Calculated properties

## KBaSb in F-43m, no. 216
DFT (PBEsol) results
Hill shear modulus: 9.80 GPa
Young's modulus (Voigt–Reuss–Hill average): 25.43 GPa
stiffness matrix element C11: 36.79 GPa
stiffness matrix element C12: 12.94 GPa
stiffness matrix element C44: 8.60 GPa

## SrCa2As2 in P-3m1, no. 164
PET-OMat-S+D3(BJ) (machine-learned potential) results
Hill shear modulus: 21.96 GPa
Young's modulus (Voigt–Reuss–Hill average): 55.47 GPa
stiffness matrix element C11: 72.83 GPa
stiffness matrix element C12: 31.09 GPa
stiffness matrix element C13: 29.16 GPa
stiffness matrix element C33: 42.05 GPa